| formula | space group | theory | result | experiment |
|---|---|---|---|---|
| monoclinic ordered Bi2Te0.5S2.5 | P2_1/m | r2SCAN+rVV10 | ΔH_f -0.4 eV/atom | - |
| orthorhombic AlB3C3 | Pnma | r2SCAN | incompressibility 57 GPa | - |
| monoclinic KSr2Ni2O6 | C2/c | r2SCANh | ΔH_f -1.9 eV/atom | - |
| sinhalite (MgAlBO4) | - | a fit to the RPA's screening (on r2SCAN's bands) | screening parameter 1.50 Å⁻¹ | - |
| monoclinic FeF3 | C2 | r2SCAN+U | ρ 3.51 g/cm³ | FeF3 (D0_12, R-3c): density 3.52 g/cm³ |
| rhombohedral La2CuAlO6(10-14) slab | R-3 | r2SCAN+U | E_surf 1.3 J m-2 | - |
| monoclinic WCuSi2 | P2_1 | r2SCAN | average volume per atom 13 Å3/atom | - |
| La6Co5GeC5 | Pmmm | r2SCAN | shear modulus μ 41 GPa; Young's modulus 109 GPa | - |